C$_{4}$H$_{10}$Br$_{2}$CuN$_{10}$ (P$\bar{1}$), under 2 GPa pressure / r2SCAN+rVV10 / maximum local spin moment: 0.587 μB
C$_{20}$H$_{17}$ClN$_{2}$O$_{4}$ (P1), under 4.5 GPa pressure / r2SCAN+D3(BJ) / m$_{h}$* (harmonic average over directions): 2.296 m₀